Simulation summary

Formula	Case	Functional	Remark	Result
the reaction CHNH2* → CHNH* + H* on Ni-terminated δ-Ni2Si(100) (axes b < a < c)	-	r2SCAN+rVV10//rev-vdW-DF2	the same calculation in rev-vdW-DF2 missed its lab check	E_a from the adsorbed reactant 0.89 eV
CH3NH2* → CH3NH* + H* on Ru(10-11)	-	r2SCAN+rVV10//rev-vdW-DF2	the same calculation in rev-vdW-DF2 missed its lab check	E_a from the adsorbed reactant 0.87 eV; apparent activation barrier, referenced to the gas-phase reactant -0.69 eV
the reaction CHCHCHCHCHO* → CHCHCHCCHO* + H* on Cu(111)	-	RPBE//rev-vdW-DF2	-	E_a from the adsorbed reactant 0.97 eV
CHCHCHCCCHO* → CCHCHCCCHO* + H* on Rh(211)	-	rev-vdW-DF2	this method missed its lab check	E_a from the adsorbed reactant 0.39 eV
dissociation step *MoO(OH)I2 → *MoOI2 + *OH on the (111) facet of Mo	-	r2SCAN+rVV10//rev-vdW-DF2	the same calculation in rev-vdW-DF2 missed its lab check; the barrier may be far too high, as the path may not begin at the reactant's lowest pose; only an estimate, as no saddle converged	E_a from the adsorbed reactant 1.08 eV
CH3C(C)CH* → CH3CC* + CH* on Al-terminated RuAl(100)	-	optB88-vdW//rev-vdW-DF2	the same calculation in rev-vdW-DF2 missed its lab check	E_a from the adsorbed reactant 1.86 eV
CH3CO* → CH2CO* + H* on Co(0001)	-	r2SCAN+rVV10//rev-vdW-DF2	the same calculation in rev-vdW-DF2 missed its lab check	E_a from the adsorbed reactant 0.88 eV
the reaction Ir(EtCp)* → Ir(cyclo[C(CHCH3)CHCHCHCH])* + H* on Al/Ir-terminated IrAl(110)	-	rev-vdW-DF2	this method missed its lab check	E_a from the adsorbed reactant 0.61 eV
the reaction CH3NHCHCH2* → CH3NHCCH2* + H* on Ni(111)	-	optB88-vdW//rev-vdW-DF2	the same calculation in rev-vdW-DF2 missed its lab check	E_a from the adsorbed reactant 0.69 eV; apparent activation barrier, referenced to the gas-phase reactant -0.83 eV
reaction Ni(acac)2* → Ni(CH3C(O)CC(CH3)O)(acac)* + H* on Al/Ni-terminated NiAl(110)	acac: acetylacetonate	r2SCAN+rVV10//rev-vdW-DF2	the same calculation in rev-vdW-DF2 missed its lab check; a much lower path may exist	E_a from the adsorbed reactant 2.19 eV; apparent activation barrier, referenced to the gas-phase reactant -0.15 eV
reaction NbCp2* → Nb(Cp)* + (Cp)* on Si-terminated NbSi2(10-12)	-	RPBE//rev-vdW-DF2	-	E_a from the adsorbed reactant 0.06 eV
SiHOCH3* → CH3O* + SiH* on Si-terminated TaSi2(10-12)	-	r2SCAN+rVV10//rev-vdW-DF2	the same calculation in rev-vdW-DF2 missed its lab check; the surface itself rearranges	E_a from the adsorbed reactant 0.19 eV